Formula & Space group & System & Theory & Ionization energy [eV] \\
\hline
MoAl$_{2}$O$_{6}$ & P4$_{2}$/mnm, #136 & (100) face, terminated by 3 O over Al$_{2}$Mo, from the bulk band edges & DFT (r2SCAN) & 8.17 \\